Calculated properties

- YNi4Sn (space group Cmmm): r²SCAN yttrium 4d density of states at the Fermi energy per eV per yttrium atom 0.57, nickel 3d density of states at the Fermi energy per eV per nickel atom 0.79, tin 5s density of states at the Fermi energy per eV per tin atom 0.055, tin 5p density of states at the Fermi energy per eV per tin atom 0.43
- orthorhombic Cd3TeSe2 (space group Fdd2, no. 43): r²SCAN r2SCAN band gap without spin-orbit coupling 1.04 eV